Simulation summary

With HSE06 hybrid DFT, we obtain for Mo10Nb5Zr in Imma (pair in the middle configuration) (remark: doubtful: it includes the strain energy of another functional's geometry) an E_int of the pair (< 0 for attraction) of 0.029 eV.
With HSE06 hybrid DFT, we obtain for Zn7AlS5Te3 in P1 (pair in the middle configuration) (remark: doubtful: it includes the strain energy of another functional's geometry) an E_int of the pair (< 0 for attraction) of -0.139 eV.
With HSE06 hybrid DFT, we obtain for HfNb5Mn4Ru2 in I4mm (close pair) (remark: doubtful: it includes the strain energy of another functional's geometry) an E_int of the pair (< 0 for attraction) of -0.238 eV.
Calculations on Au3Pd22Cu2Y9 in P1 (near configuration) with MACE-MPA-0 (machine-learned potential) yield an E_int of the pair (< 0 for attraction) of 0.154 eV.